BiSbTe3, freestanding sheet by DFT-PBE => a 4.364 Å, b 7.568 Å, nearest-neighbor distance averaged over all atoms 3.060 Å, thickness excluding van der Waals radii 7.521 Å
α-quartz SiO2, +1.5% biaxial strain in the (0001) plane by DFT-PBEsol => a 5.033 Å, unit-cell parameter c 5.443 Å, D_calc 2.507 g/cm³, nearest-neighbor distance averaged over all atoms 1.621 Å, distance from silicon to the closest atom in its first coordination shell 1.621 Å, maximum first-shell bond length around silicon 1.624 Å; vs lab value: unstrained SiO2 (quartz (low, below 573 C), P3121): a = 4.913, c = 5.404 Å; unstrained SiO2 (β-quartz (low-temperature form, trigonal), P3121): density 2.65 g/cm³ (293 K)